Calculations on NdCo4B in P6/mmm with r²SCAN yield a shear elastic modulus of 71.8 GPa, a Young's modulus (Y) of 187 GPa, a Poisson ratio of 0.30, a ρ of 8.47 g/cm3, a bulk modulus B of 156 GPa and a Ranganathan–Ostoja-Starzewski anisotropy index of 0.08. Calculations on Sr2Pd4ZnAs3 in P-4m2 with r²SCAN yield a shear elastic modulus of 29.0 GPa, a Young's modulus (Y) of 78.9 GPa, a Poisson ratio of 0.36, a ρ of 7.52 g/cm3, a bulk modulus B of 93.0 GPa and a Ranganathan–Ostoja-Starzewski anisotropy index of 0.77.